DFT results

PET-OMAD-S (machine-learned potential) gives VW4 in R-3m, #166 a formation energy per atom of -0.07 eV per atom. LAK gives TlAlS2 in I4/mcm, #140 (remark: doubtful: it includes the strain energy of another functional's geometry) a formation energy per atom of -1.03 eV per atom. DFT (PBEsol) gives LaScO2S in P4mm a formation energy per atom of -3.17 eV per atom. HSE06 hybrid DFT gives ordered TaCuSiAs0.5P0.5 in P4mm, #99 a formation energy per atom of -0.39 eV per atom. r2SCAN+D3(BJ) gives BaVBiO6 in P312, #149 a formation energy per atom of -2.09 eV per atom. r2SCAN meta-GGA gives NaAgIn2Se3Te in P1, #1 a formation energy per atom of -0.70 eV per atom. DFT-LDA gives ordered GeS0.25Se0.25Te0.5 in Pm, #6 (remark: doubtful: it includes the strain energy of another functional's geometry) a formation energy per atom of -0.12 eV per atom. r2SCAN meta-GGA gives ordered V3Sn0.5Ge0.5 in Pm-3, #200 a formation energy per atom of -0.23 eV per atom. SCAN predicts that YInS2 in R-3m, #166 (remark: doubtful: it includes the strain energy of another functional's geometry) has a formation energy per atom of -1.67 eV per atom. AM05 gives Ni5Ag3 in Cmmm (remark: doubtful: it includes the strain energy of another functional's geometry) a formation energy per atom of 0.27 eV per atom. MS-B86bl gives Pd3Te2 in R32, #155 a formation energy per atom of -0.45 eV per atom. SCAN+rVV10 predicts that YScZnAg in P4mm, #99 (remark: doubtful: it includes the strain energy of another functional's geometry) has a formation energy per atom of -0.43 eV per atom. OFR2 predicts that RhPt in R-3m has a formation energy per atom of 0.00 eV per atom. PET-OMAD-S (machine-learned potential) gives Y2InSn in Amm2, #38 a formation energy per atom of -0.71 eV per atom. MS0 predicts that HfIr2Ga in I4/mmm has a formation energy per atom of -0.84 eV per atom. r2SCAN meta-GGA gives HfPtAuCu in I-4m2 a formation energy per atom of -0.60 eV per atom. PET-OMat-S (machine-learned potential) predicts that Rh3Mg2In in P4/mmm has a formation energy per atom of -0.47 eV per atom. DFT-LDA predicts that ordered In0.25Ga0.25Al0.5N in P-42m, #111 has a formation energy per atom of -1.02 eV per atom. HSE06 hybrid DFT gives NaCu2PSe2S2 in Fmm2, #42 a formation energy per atom of -0.53 eV per atom. r2SCAN+SOC gives Nb2Pd3 in Immm a formation energy per atom of -0.35 eV per atom. DFT (PBEsol) predicts that MgCdHgSnO4 in Cm, #8 has a formation energy per atom of -1.28 eV per atom. MS-B86bl predicts that CaMg3Rh4N4 in I-42m, #121 has a formation energy per atom of -0.17 eV per atom. DFT-LDA gives ScNb2Mn3 in P4/mmm, #123 (remark: doubtful: it includes the strain energy of another functional's geometry) a formation energy per atom of 0.27 eV per atom. DFT (PBEsol) gives Zr4SiC2S in P-6m2, #187 a formation energy per atom of -1.17 eV per atom.